Computed values

At the r²SCAN level, the Ni(Pd) defect (next to 1 In, 6 Pd and 7 Ti) in trigonal Ti2Pd3In (P-3m1) (1 in 18) shows a density of states within about 0.4 eV of the Fermi energy of 0.827 states/eV per atom.
At the HSEsol level, a beta-TaNO(100) slab (P21/c) (4.9 Å film) shows a valence band maximum below the vacuum level of 7.43 eV.